First-principles data

[TiF7]3- (solvent: water), pentagonal-bipyramidal environment, total spin 0; B3LYP-D4/C-PCM with no outer waters; shortest bond length from Ti to F: 1.898 Å; longest bond length from Ti to F: 1.997 Å